We ran DFT (r2SCAN) on Cu3Ag4 (R-3m) and found that its net magnetic moment μ is 0.0 Bohr magnetons per atom. We ran DFT (r2SCAN) on CeCr2B6 (Immm) and found that its net magnetic moment μ is 0.0 Bohr magnetons per atom. When trigonal K₄Zr₅O₁₂ (P-3m1) is calculated with r²SCAN+rVV10, the net magnetic moment μ is 0.0 Bohr magnetons per atom. When MoSi2-type Hf₂Cu (I4/mmm) is calculated with r²SCAN+rVV10, the net magnetic moment μ is 0.0 Bohr magnetons per atom.